First-principles data

Ra2SiO4 (P3m1) by DFT-r2SCAN → mean atomic volume 19.4 Å^3/atom
CmBO3 (Pnma, #62) by DFT-HSE06 → calculated E_gap 5.75 eV
Cu3V2F12 (P-1, #2) by r2SCAN+U → E_form -2.42 eV atom⁻¹
Rb2TiF6 (Fm-3m) by DFT-HSE06 → calculated minimum vertical gap between the valence and conduction bands 7.42 eV, mass density 3.29 g cm⁻³, formation energy ΔE_cp relative to the most competing phases 8 meV per atom; vs lab value: Rb2TiF6 (P-3m1): density = 3.6 g/cm³
PbCO3 (R3m, #160), gap: HSE06, wavelength: 589, thickness: 500 by r2SCAN+rVV10 with independent particles and HSE06's gap, where absorption reaches 1 per μm (remark: by direct transitions alone, 0.08 eV above the indirect gap) → threshold energy hν for an absorption coefficient of 1 per micron 4.90 eV
Ni3Pt3Ge2Si (P-62m, #189), spin-unpolarized by DFT-r2SCAN → compression modulus 204 GPa
Li2PbYbF6 (Fm-3m) by DFT-HSE06 → mean atomic volume 11.2 Å^3/atom
RbLuO2 (R-3m, #166) by r2SCAN+rVV10 → net magnetic moment μ 0.00 μB/atom